Computed values

ordered In0.8Al0.2P (I-4, #82)
functional: PBEsol
transverse speed of sound in a polycrystal: 2.812 km/s
elastic Debye temperature: 322.5 K

Al2Co2Si (P-3m1, #164), +1% uniaxial strain along [0001]
functional: HSE06
remark: without LO-TO splitting
highest zone-center phonon frequency: 391 cm⁻¹

AlPS2Se2 (P1, #1)
functional: PBEsol
calculated band gap: 1.48 eV

AuZn2 (C2/m, #12)
functional: WC
formation energy: -0.17 eV per atom